DFT results

| Crystal | Case | Functional | Remark | Reaction barrier with respect to the adsorbed reactant [eV] | ETS − E_separated reactants [eV] | Energy barrier for the back reaction [eV] |
|---|---|---|---|---|---|---|
| amorphous SiO2 slab with an areal density of 4.1 OH per nm² | etch step (*O)3Si(OH) + HF(g) → (*O)2SiF(OH) + *OH (HF breaking the Si-O back bond), four-coordinate silicon site, initial bond distances to oxygen 1.59, 1.61, 1.64 and 1.65 Å, 1.45 nm² cell | r²SCAN+rVV10 | this method missed its lab check on barriers; a higher saddle may lie on the way; one patch of a glass that a learned potential made; one site of one small amorphous model; the surface is metastable, as it has a lower form | 1.38 | 0.64 | 0.85 |